Calculated properties

HSE06-D3(BJ)//r2SCAN+rVV10 predicts that the etch step (*Si)(*SiH)2Si• + F2(g) → (*Si)(*SiH)2SiF + F(g) (the dangling bond taking F from F2) on hydrogen-terminated silicon (110) with one Si-H bond per top-layer atom (1.25 nm² surface cell) (remark: its k-points omit Γ, so the gap may be too wide) has a calculated pre-reaction bandgap of the thin slab with surface states of 1.57 eV, an E_HOMO (slab, before reaction, vs. vacuum) of -5.28 eV and a slab LUMO energy vs. vacuum before the reaction step of -3.71 eV.